Computed values

LAK on r²SCAN geometries gives a Zn atom (bonded to 4 O; 2.64 Å from the defect) (the lower in coupling of 2 such) at interstitial H (charge +1; as a hydroxyl; nearest metals Zn at 2.5 Å, Zn at 2.5 Å, Zn at 2.6 Å, Zn at 2.6 Å and Zn at 2.6 Å) in a-InZnO (In:Zn = 1:3) (remark: such values missed their lab check; a learned potential made the glass; includes a lasting rearrangement of the glass) a ⁶⁷Zn quadrupolar coupling constant C_Q of -26.8 MHz. r²SCAN gives a Zn atom (bonded to 4 O; 3.86 Å from the defect) at interstitial H (charge -1; as H on metal; nearest metals Zn at 1.6 Å, Zn at 1.7 Å, Ga at 3.7 Å, In at 3.8 Å and Zn at 3.9 Å) in reduced-density amorphous InGaZnO4 (ρ = 4.75 g cm⁻³) (remark: such values missed their lab check; a learned potential made the glass; usually not the lowest form at this charge; includes a lasting rearrangement of the glass) a ⁶⁷Zn quadrupolar coupling constant C_Q of -21.2 MHz and an EFG asymmetry parameter η of 0.27.